Simulation summary

PdCo2Si4 (R-3m) | DFT-r2SCAN | formation energy: -0.36 eV per atom
CrOsCo4Al2 (R-3m) | DFT-HSE06 (remark: doubtful: it includes the strain energy of another functional's geometry) | formation energy: -0.19 eV per atom
NbMnFeGa (P-43m) | DFT-PBEsol | formation energy: -0.25 eV per atom
SrCo2SiGe (I4mm) | TM | formation energy: -0.49 eV per atom
NbTaCu2Al4 (C2) | BEEF-vdW | formation energy: -0.13 eV per atom
TaNb3As2Sb2 (Cm) | DFT-r2SCAN | formation energy: -0.45 eV per atom
Ca3Cd2AsP3 (Cm) | WC (remark: doubtful: it includes the strain energy of another functional's geometry) | formation energy: -0.79 eV per atom
Sr2ZrPbO6 (C2/m) | DFT-HSE06 | formation energy: -2.55 eV per atom
Ca2Eu2Ni3B5 (C2/m) | PBE+U | formation energy: 0.14 eV per atom
BaAl2TiO6 (R32) | MACE-MPA-0 (machine-learned potential) | formation energy: -2.78 eV per atom
Ge9Sn (I-4) | OFR2 | formation energy: 0.01 eV per atom
Mg3Cd2S5 (R3m) | rev-vdW-DF2 | formation energy: -1.17 eV per atom
Na3ClI2 (Imm2) | DFT (LDA) (remark: doubtful: it includes the strain energy of another functional's geometry) | formation energy: -1.54 eV per atom
GaLuO3 (Cmcm) | DFT-r2SCAN (remark: doubtful: it includes the strain energy of another functional's geometry) | formation energy: -2.95 eV per atom
TlInF6 (R-3) | DFT-HSE06 (remark: doubtful: it relaxed to a cell whose proportions differ from the given one's by over 8%) | formation energy: -2.26 eV per atom
In2TeSe (P6_3mc) | r²SCAN+D3(BJ) | formation energy: -0.54 eV per atom
Ti4Mn3Fe (P4/mmm) | DFT-r2SCAN | formation energy: -0.10 eV per atom
Ni5PtSi3 (Amm2) | MACE-MPA-0 (machine-learned potential) | formation energy: -0.53 eV per atom
MgHg3S2Se2 (R3m) | DFT-r2SCAN | formation energy: -0.53 eV per atom
TiSnZrS3Se3 (R3) | SevenNet-l3i5+D3(BJ) (machine-learned potential) | formation energy: -1.04 eV per atom
BeHg4Se5 (I-4) | WC (remark: doubtful: it includes the strain energy of another functional's geometry) | formation energy: -0.32 eV per atom
TiGe (P2_13) | DFT-r2SCAN | formation energy: -0.47 eV per atom
Pt4Co4Ga (I4/mmm) | DFT-PBEsol | formation energy: -0.17 eV per atom
CaMg3La2Ni4 (C222) | DFT (LDA) | formation energy: -0.14 eV per atom